Q: What does PET-OMat-S+D3(BJ) (machine-learned potential) give for cuprous aluminum tetrachloride (space group P2/m) (ε_[100] = -2.4%, uniaxial)?
A: The strain energy Es is 1.147 meV atom⁻¹ and the σ_uniaxial (tensile > 0) is -0.720 GPa.